GGA-PBEsol run on MoPAs [Cmc21], (010) surface, 11.6 Å film (remark: doubtful: it includes the strain energy of another functional's geometry) finished: surface formation energy = 1.2 J/m²
GGA-PBEsol run on D023 ZrAl₃, Va_Zr× defect, supercell of 40 atoms, under aluminum-rich conditions finished: E_f = 0.8 eV
rVV10 run on Hf₄CN₃ [#139] (remark: doubtful: it includes the strain energy of another functional's geometry) finished: formation energy per atom = -1.6 eV per atom
PBE+D3(BJ) run on Ga₂TeSe [#156], freestanding sheet, 3 ML finished: cleaving energy = 0.3 J/m²
GGA-PBE run on Ti₇WC₄ [#160], Cᵢ× defect, calculated in a cell of 24 atoms finished: mean density of states in a window of roughly ±0.4 eV centred on E_F = 0.513 states/eV per atom
optB88-vdW run on ZnSiS₃ [#160], freestanding sheet, 2 ML finished: mean density of states in a window of roughly ±0.2 eV centred on E_F = 0.256 states/eV per atom
r²SCAN run on ScGaO₃ [#12] (remark: doubtful: it includes the strain energy of another functional's geometry) finished: formation energy per atom = -3.0 eV per atom
r2SCAN+rVV10 run on TiSi [Cmmm], (100) surface, 9.0 Å film (remark: doubtful: it includes the strain energy of another functional's geometry) finished: surface formation energy = 1.9 J/m²
vdW-DF-C09 run on Na2H6SnO6 [R-3], sheet, 2 layers finished: EA = 2.2 eV
r²SCAN run on CdHgS₂ (112̄0) surface [#156], 4.2 Å thick layer finished: IP = 6.2 eV
GGA-PBEsol run on Cd₃SSe₂ [#8], Va_Cd× defect (site 6 of 6), vs. pure elements, 36 atoms/cell (remark: doubtful) finished: E_f = 3.6 eV
PET-OMat-S (machine-learned potential) run on TaCrMoC₃ [#156], B_C defect (next to 3 Cr and 3 Mo), +1% biaxial strain in the (0001) plane, 1/12 doping finished: substitution energy = -0.8 eV